Calculated properties

Task: estimate the PBEsol+D3(BJ) result for C6H12N3OP (R3m, no. 160) (at 4 gigapascals).
Answer: hole mass (harmonic mean over directions) 1.775 m_e

Q: What does r²SCAN+D3(BJ) give for fcc Ar (Fm-3m) (-0.8% biaxial strain in the (111) plane) (remark: doubtful)?
A: The hole mass (harmonic mean over directions) is 2.742 m_e.

Q: What does DFT (PBEsol) give for Cs8SeSTe2 (P2/m) (remark: doubtful)?
A: The hole mass (harmonic mean over directions) is 1.972 m_e.

Task: estimate the r2SCAN meta-GGA result for barium aluminum hafnium oxide (BaAl2HfO6) (R32, no. 155).
Answer: hole mass (harmonic mean over directions) 1.064 m_e

Task: estimate the r2SCAN meta-GGA result for gallium aluminum phosphide (Ga5Al3P8) (Amm2, no. 38).
Answer: hole mass (harmonic mean over directions) 0.279 m_e

Task: estimate the DFT (PBEsol) result for Zn2Ga2N2SO (Pm) (remark: doubtful: the gap is so narrow that the bands may be inverted).
Answer: hole mass (harmonic mean over directions) 0.306 m_e

Q: What does r2SCAN meta-GGA give for La2MgO6Si (R-3, no. 148)?
A: The hole mass (harmonic mean over directions) is 1.778 m_e, the elastic constant C11 is 296.5 GPa, the elastic constant C13 is 99.64 GPa, the elastic constant C33 is 370.8 GPa and the elastic constant C44 is 103.3 GPa.

Task: estimate the LAK result for scandium bismuth indium oxide (ScBiIn2O6) (P-6m2, no. 187).
Answer: hole mass (harmonic mean over directions) 1.740 m_e